First-principles data

orthorhombic PrCrB4 [Pbam] by r2SCAN → resistivity times mean free path along worst axis 183 ×10⁻¹⁶ Ω m²
monoclinic Fe5Pd5Pt2 [C2/m] by r2SCAN → resistivity times mean free path along worst axis 15.2 ×10⁻¹⁶ Ω m², spin polarisation of current 73 %